Computed values

According to r²SCAN, TaNb6Pt (Amm2) has an elastic constant (C11) of 291 GPa, an elastic constant (C12) of 175 GPa, an elastic constant (C13) of 141 GPa, an elastic constant (C22) of 275 GPa, an elastic constant (C23) of 138 GPa and an elastic constant (C33) of 313 GPa.
According to r2SCAN+rVV10, Rb<sub>4</sub>Au<sub>2</sub>BiSb (#38) has an elastic constant (C44) of 2.0 GPa, an elastic constant (C55) of 13.7 GPa and an elastic constant (C66) of 4.9 GPa.